the gas-phase reaction Rh(iPr-amd)(C2H4)2 + NH3 → Rh(NH2)(C2H4)2 + HiPr-amd, iPr-amd: N,N'-diisopropylacetamidinato by PBE0-D3(BJ) → absolute wavenumber of the transition state's imaginary normal mode 1142 cm-1, breaking N-H bond length in the transition state 1.294 Å, breaking Rh-N bond length in the transition state 3.060 Å, forming N-H bond length in the transition state 1.272 Å, forming Rh-N bond length in the transition state 2.059 Å
perovskite-type SrTiO₃ co-doped on the Ti sublattice with 1 Mg and 2 Nb per 4 formula units, most stable configuration found, fully relaxed, P1 symmetry, pseudocubic a ≤ b ≤ c by LDA (remark: the same calculation in r2SCAN+rVV10 missed its lab check; functionals disagree on how polar it is; the cell is polar, so this may be a frozen ferroelectric's response; omits the quantum motion that keeps real SrTiO3 non-polar) → polar soft-mode frequency ωSM along a 62 cm-1, soft-mode frequency (E ∥ b) 62 cm-1, soft-mode frequency (E ∥ c) 46 cm-1, soft-mode fraction of the ionic dielectric constant along a 0.26, fractional soft-mode contribution to ε_ion along b 0.53, soft-mode share of the c-axis lattice permittivity 0.53
AlH3(NEtMe2) adsorbed on α-cristobalite SiO2(101) with 4.9 single silanols per nm², coverage 0.61 per nm², intact by ωB97M-V//r2SCAN+rVV10 (remark: the same calculation in r2SCAN+rVV10 missed its lab check) → binding energy to the surface (negative if bound) -0.84 eV
Cu(111) with a quarter monolayer of O by r2SCAN+rVV10 (remark: the added element's arrangement is assumed) → d-band center position of Cu in the first atomic layer, with EF as zero -2.84 eV
(111) surface of iridium carrying 1.0 Br per nm² on the terrace, etch step *IrBr + *Br → IrBr2(g) (the Ir is an adatom, and takes Br from the terrace), 1.02 nm² surface cell by r2SCAN+rVV10 (remark: the saddle may be that of another motion) → Bader charge of the reacting Br atom at the transition state -0.30 e
Si(100)-(2×1):Cl with Cl–Si–Si–Cl dimers, Al atom (bonded to 3 Cl, and to Cl of the surface) of intact adsorbed AlCl3, surface coverage 0.85 nm⁻² by r2SCAN ΔSCF on r2SCAN+rVV10 geometries (remark: its lab check passed, but had no case like this; its calibration, in a metal, may not carry over) → Al 2p3/2 BE (vs. E_vac of the adsorbate-free surface, one-point calibration to experiment) 80.39 eV
gaseous Ir(acac), name: (acetylacetonato)iridium by binary-encounter-Bethe (BEB) theory on Hartree-Fock orbitals with an ωB97M-V threshold (remark: not checked against measurements; Hartree-Fock's electronic state may differ from DFT's) → ⟨σ_ion v⟩ for Maxwellian electrons at kT_e = 2 eV 1.5e-15 m³/s, ⟨σ_ion v⟩ for Maxwellian electrons at kT_e = 3 eV 7.9e-15 m³/s, ⟨σ_ion v⟩ for Maxwellian electrons at kT_e = 5 eV 3.7e-14 m³/s, ⟨σ_ion v⟩ for Maxwellian electrons at kT_e = 10 eV 1.6e-13 m³/s
dissociation of adsorbed AlH₂F into adsorbed AlHF and H on W(110) by r2SCAN+rVV10//rev-vdW-DF2 (remark: this method puts whole depositions too far uphill) → ΔE of reaction with adsorbates at infinite separation -0.21 eV